crystal & functional & remark & E_th (thermochemical, 0 K) [eV] \\
\hline
gas-phase dissociative ionization e⁻ + SiCl2(NHMe2) → SiCl2 + HNMe2⁺ + 2 e⁻ & r2SCAN-D4//ωB97X-D3(BJ) & not checked against measurements & 9.16 \\